* CaPb2SnTe4 (P2/m): r2SCAN+SOC (remark: doubtful: it includes the strain energy of another functional's geometry) formation enthalpy -0.73 eV/atom
* W3TaSi8 (P4/mmm): hybrid DFT (HSE06) (remark: doubtful: it includes the strain energy of another functional's geometry) formation enthalpy -0.38 eV/atom
* C2Hf2Ti (R-3m): PET-OMAD-S (machine-learned potential) formation enthalpy -0.79 eV/atom
* CaCuGa2Si (Imm2): DFT (LDA) (remark: doubtful: it includes the strain energy of another functional's geometry) formation enthalpy -0.41 eV/atom
* In3GaSb4 (I-42m): DFT (PBEsol) formation enthalpy -0.08 eV/atom
* bismuth orthoniobate (C2/c): MS1 (remark: doubtful: it includes the strain energy of another functional's geometry) formation enthalpy -2.17 eV/atom
* OsRuSe4 (P21/c): DFT (LDA) (remark: doubtful: it includes the strain energy of another functional's geometry) formation enthalpy -0.37 eV/atom
* SrMgO4 (C2): PBEsol+D3(BJ) (remark: doubtful: it includes the strain energy of another functional's geometry) formation enthalpy -1.85 eV/atom